When a neutral germanium vacancy defect in CaGeO3 in R-3 (40-atom cell, from the pure elements) is calculated with r²SCAN, the formation energy is 11.15 eV. We ran r²SCAN on the neutral tellurium self-interstitial in WMoS2Te2 in P-3m1 (48-atom cell, from the pure elements) (remark: doubtful: it includes the strain energy of another functional's geometry) and found that its formation energy is 2.91 eV.